crystal & space group & system & method & result \\
\hline
SrNb2O6 & P21/c & at 300 K & r²SCAN & 50% quantile of the κ$_L$-weighted phonon frequency distribution 65 cm^-1; 90% quantile of the κ$_L$-weighted phonon frequency distribution 182 cm^-1 \\
monoclinic CuScSeS & C2/m & - & HSE06 + spin-orbit coupling & n$_i$ at 900 K 5.3e+15 cm^-3 \\